## La4AuSe2S (space group P2/m, #10)
r2SCAN+rVV10 results
electrons per atom (filled shells, La 5d): 2.2
band centre from the Fermi level (filled shells, La 5d): -2.73 eV
electrons per atom (filled shells, La 4f): 0.2
band centre from the Fermi level (filled shells, La 4f): -2.66 eV
electrons per atom (filled shells, Au 5d): 9.5
band centre from the Fermi level (filled shells, Au 5d): -5.24 eV

## Sc5Co2In2Ga (space group P4/mbm)
r²SCAN results
electrons per atom (filled shells, Sc 3d): 1.9
band centre from the Fermi level (filled shells, Sc 3d): -1.69 eV
electrons per atom (filled shells, Co 3d): 8.0
band centre from the Fermi level (filled shells, Co 3d): -1.78 eV
electrons per atom (filled shells, In 5s): 1.2
band centre from the Fermi level (filled shells, In 5s): -5.82 eV